First-principles data

[r2SCAN] TiWMoSi6 in Fmm2, No. 42: density of states within about 0.2 eV of the Fermi energy = 0.297 states/eV per atom